DFT results

crystal	space group	theory	calculated E_onset − Eg [eV]	threshold energy for direct absorption of 10 per micrometer [eV]	589 nm absorption coefficient due to k-conserving transitions [per μm]	limiting efficiency of a 0.5-micrometre-thick solar cell based on the direct absorption spectrum [%]
orthorhombic AuKO₂Tl₂	Pnnm	r²SCAN+rVV10 shifted to the HSE06 gap	0.39	2.75	2.6	18.7
KPb2LaSe4	P2/m	r²SCAN shifted to the HSE06 gap with spin–orbit coupling	0.39	2.39	5.3	24.8
rhombohedral Cl₁₂La₇Mn	R-3	r²SCAN+rVV10 shifted to the HSE06 gap	0.01	0.55	21	15.0
monoclinic MoO₃	Pc	r²SCAN+rVV10 shifted to the HSE06 gap	0.92	3.89	0.00	3.9